According to DFT-PBEsol, tetragonal ordered Zr0.5Ti1.5Ge (I4mm) has a volume of 16.7 Å^3/atom.
According to DFT-r2SCAN, hexagonal La3NbBi5 (P6_3/mcm) has a volume of 30.0 Å^3/atom.
At the DFT-r2SCAN level, Co7Pt6 (R-3m) shows a volume of 13.1 Å^3/atom.
At the DFT-r2SCAN level, orthorhombic HfIrGe (Pnma) shows a volume of 16.4 Å^3/atom.
According to HSEsol, AuIn (P63/mmc) has a volume of 21.7 Å^3/atom.
At the DFT-PBEsol level, monoclinic MgBeGe2P4 (C2) shows a volume of 19.5 Å^3/atom.
At the PET-OMat-S (machine-learned potential) level, rhombohedral V7W6 (R-3m) shows a volume of 14.7 Å^3/atom.
According to vdW-DF2, hexagonal Hf3Zr3GaSb2 (P-62m) has a volume of 23.1 Å^3/atom.
At the DFT-r2SCAN level, monoclinic Zr5TaRu8Ga2 (P2/m) shows a volume of 16.1 Å^3/atom.
According to PET-OMat-S (machine-learned potential), WCo4 (I4/m) has a volume of 11.6 Å^3/atom.
According to DFT-PBEsol, triclinic ZnCuMo2O8 (P-1) has a volume of 11.5 Å^3/atom.
At the SevenNet-l3i5 (machine-learned potential) level, Cs6AgAu3I2 (C2) shows a volume of 54.4 Å^3/atom.
At the DFT-PBEsol level, orthorhombic RuAg6Pd2 (Immm) shows a volume of 15.8 Å^3/atom.
At the DFT-PBEsol level, Ag2HgSeI2 (Cmc21) shows a volume of 31.5 Å^3/atom.
At the DFT-r2SCAN level, monoclinic SrPb2Se3 (C2/m) shows a volume of 30.1 Å^3/atom.
At the DFT-r2SCAN level, tetragonal CsRbK2Sr4Bi4 (I4mm) shows a volume of 47.8 Å^3/atom.
At the DFT-PBEsol level, orthorhombic In2MnTeO8 (Cmmm) shows a volume of 11.7 Å^3/atom.
According to PET-OMAD-S (machine-learned potential), rhombohedral Sc2PBi (R3m) has a volume of 21.8 Å^3/atom.
According to DFT-PBEsol, orthorhombic CdHg4STe4 (Imm2) has a volume of 32.4 Å^3/atom.
According to DFT-r2SCAN, tetragonal BaSrLa2F10 (I4/mmm) has a volume of 14.9 Å^3/atom.
At the PET-OMat-S (machine-learned potential) level, monoclinic InGa6PN3Sb3 (Cm) shows a volume of 19.7 Å^3/atom.
At the DFT-PBEsol level, InAu5Sb2 (P21/m) shows a volume of 21.4 Å^3/atom.
At the MACE-MPA-0 (machine-learned potential) level, Ca3Zn2Si4 (C2/m) shows a volume of 21.0 Å^3/atom.
According to DFT-r2SCAN, MgCd2Ga (Cmcm) (remark: doubtful: it relaxed to a cell whose proportions differ from the given one's by over 8%) has a volume of 20.5 Å^3/atom.